{"formula": "BiGeTe3", "sg": "R-3", "xc": "QSGW", "theoretical E_gap [eV]": 0.7}
{"formula": "Mo8VZr7O32", "sg": "C2, monoclinic", "xc": "r2SCAN+U", "net magnetic moment μ [μ_B/atom]": 0.4}
{"formula": "ZnBaGeSe4", "sg": "Ama2, orthorhombic", "xc": "r2SCAN+rVV10", "net magnetic moment μ [μ_B/atom]": 0.0}
{"formula": "Ti5Mn3Dy3Ca5O24", "sg": "P1, triclinic", "xc": "HSE06", "V/N [Å³ per atom]": 11}
{"formula": "Sr2OF2", "sg": "P42/mcm", "xc": "HSE06", "theoretical Eg^dir [eV]": 3.03, "theoretical E_gap with SO coupling [eV]": 2.98}
{"formula": "HgBeTe2", "sg": "I-42d", "xc": "r2SCAN+rVV10", "E_form [eV per atom]": -0.3}
{"formula": "Cs2NaMoCl6 double perovskite", "sg": "Fm-3m", "xc": "r2SCAN+U+rVV10", "B0 [GPa]": 27}
{"formula": "Ac7Pt5Tl", "sg": "Cmcm", "xc": "r2SCAN", "V/N [Å³ per atom]": 33}
{"formula": "MnCoAl2", "sg": "P4/mmm", "xc": "r2SCAN", "E_form [eV per atom]": -0.4}
{"formula": "ScLiSiO4", "sg": "Pnma, orthorhombic", "xc": "r2SCAN+rVV10, averaged at 300 K", "direction-averaged hole mass [m₀]": 3.50}
{"formula": "GaLi5Ge2O8 (110)", "sg": "Pc, monoclinic", "xc": "r2SCAN", "γ_surf [J/m^2]": 1.1}
{"formula": "IrBa3O5", "sg": "Immm, orthorhombic", "xc": "HSE06", "theoretical Eg^dir [eV]": 1.33}
{"formula": "NbZr3C4", "sg": "C2/m, monoclinic", "xc": "r2SCAN", "crystal density [g/cm^3]": 6.86, "energy above the lowest-energy combination of other phases [meV per atom]": -1, "cohesive energy of the solid [eV per atom]": 7.67, "density of states at the Fermi energy [per eV per atom]": 0.21}
{"formula": "WHf15O32 (1-10)", "sg": "P1, triclinic", "xc": "r2SCAN", "γ_surf [J/m^2]": 1.8}
{"formula": "Tl2PbSb", "sg": "Pbcm", "xc": "r2SCAN+rVV10", "crystal density [g/cm^3]": 9.90, "energy above the lowest-energy combination of other phases [meV per atom]": 49, "cohesive energy of the solid [eV per atom]": 2.64, "density of states at the Fermi energy [per eV per atom]": 0.35}
{"formula": "Ga4HgP4Se", "sg": "R3m, rhombohedral", "xc": "r2SCAN", "net magnetic moment μ [μ_B/atom]": 0.0}
{"formula": "lithium aluminum diselenide", "sg": "I-42d, tetragonal", "xc": "r2SCAN+rVV10", "net magnetic moment μ [μ_B/atom]": 0.0}
{"formula": "Bi2OF4", "sg": "C2/c", "case": "(100) surface", "xc": "band alignment in G0W0 (on r2SCAN's bands)", "remark": "about 0.9 eV less on a face of like energy", "IP (G0W0) [eV]": 9.12, "depth of the G0W0 conduction band minimum below the vacuum level at the most stable surface [eV]": 2.65}
{"formula": "Ga2PtLi", "sg": "Fm-3m, cubic", "xc": "r2SCAN", "remark": "+1.19 eV on another face", "r²SCAN adsorption energy difference ΔE_H* − ΔE_S* [eV]": 1.94}
{"formula": "monoclinic gadolinium molybdate", "xc": "HSE06", "theoretical Eg^dir [eV]": 4.70, "theoretical E_gap with SO coupling [eV]": 4.69}
{"formula": "CoCu3Al4", "sg": "P4/mmm", "xc": "r2SCAN", "Fermi velocity (RMS average) [10⁵ m/s]": 8.50, "Drude plasma frequency for E ∥ a [eV]": 5.90, "unscreened plasma frequency along b [eV]": 5.90, "plasma energy along the c direction [eV]": 3.06}
{"formula": "AgKSe", "sg": "P4/nmm, tetragonal", "xc": "DD-RSH-CAM with spin-orbit coupling", "theoretical lowest direct band-to-band transition energy minus band gap in DD-RSH-CAM [eV]": 0.00}
{"formula": "scandium orthovanadate", "sg": "P2/c, monoclinic", "case": "Vac_O⁰", "xc": "r2SCAN", "change in total supercell magnetisation on introducing a vacancy [μ_B]": 2}
{"formula": "IrSi7O16", "sg": "C2, monoclinic", "xc": "r2SCAN0", "theoretical E_gap [eV]": 4.0}